First-principles data

Calculations on Y2Si (space group No. 140) with MACE-MPA-0 (machine-learned potential) yield a ΔEf of -0.58 eV/atom.
With PET-MAD-S 1.6 (machine-learned potential), we obtain for zincblende beryllium sulfide (space group No. 216) ((110) plane strained biaxially by -1%) (remark: without LO-TO splitting) an ω_max(Γ) of 587 cm-1.